Calculated properties

crystal; case; method; ground-state q_Bader(Zn) [e]; Δq_Bader(Zn) relative to the pristine bulk [e]
ZnO; oxygen-site nitrogen (N_{O}), charge -1, atom: Zn with 1 N at 1.91 Å and 3 O at 2.01 to 2.02 Å, 1.9 Å from the defect; r2SCAN meta-GGA; 1.20; -0.07